DFT results

At the DFT (r2SCAN) level, an O atom (bonded to 1 In, 1 Ga and 1 Zn; 2.86 Å from the defect) at interstitial H (charge +1; as a hydroxyl; nearest metals Ga at 2.4 Å, In at 2.7 Å, Zn at 2.9 Å, In at 2.9 Å and Zn at 3.2 Å) in low-density a-InGaZnO4 (ρ = 4.75 g/cm³) (remark: such values missed their lab check; a learned potential made the glass) shows a C_Q(¹⁷O) of 5.10 MHz and an electric-field-gradient (EFG) asymmetry η of 0.36.

According to HSE06 on r²SCAN geometries, an O atom (bonded to 2 In and 1 Ga; 3.57 Å from the defect) at an O vacancy holding one H (charge +1; as H on metal; the missing O was bonded to 4 In; nearest metals In at 2.0 Å, In at 2.3 Å, In at 2.4 Å, In at 2.4 Å and In at 3.4 Å) in a-InGaZnO (In:Ga:Zn = 3:1:2) (remark: such values missed their lab check; a learned potential made the glass; the structure isn't a minimum in HSE06; includes a lasting rearrangement of the glass) has a C_Q(¹⁷O) of 5.22 MHz.

According to HSE06 on r²SCAN geometries, an O atom (bonded to 2 Ga and 1 Zn at 1.83 to 1.90 Å) in amorphous In-Ga-Zn oxide (In:Ga:Zn = 2:2:1) (defect-free, quenched sample 5) (remark: such values missed their lab check; a learned potential made the glass) has a C_Q(¹⁷O) of 6.02 MHz.

According to LAK on r²SCAN geometries, an O atom (bonded to 3 In; 4.00 Å from the defect) at an O vacancy holding one H (charge +1; as H on metal; the missing O was bonded to 2 In and 1 Ga; nearest metals Ga at 2.0 Å, In at 2.4 Å, In at 2.7 Å, In at 3.1 Å and In at 3.3 Å) in amorphous In-Ga-Zn oxide (In:Ga:Zn = 10:1:1) (remark: such values missed their lab check; a learned potential made the glass) has a C_Q(¹⁷O) of 2.68 MHz.